low-density amorphous structure of InGaZnO4 at 4.75 grams per cubic centimetre, Zn atom (bonded to 3 O; 3.52 Å from the defect) at interstitial H (charge +1; as a hydroxyl; nearest metals Zn at 2.5 Å, In at 2.6 Å, Zn at 2.6 Å, In at 2.8 Å and In at 3.0 Å)
functional: LAK on r2SCAN geometries
remark: such values missed their lab check; a learned potential made the glass
quadrupole coupling C_Q of ⁶⁷Zn: -46.7 MHz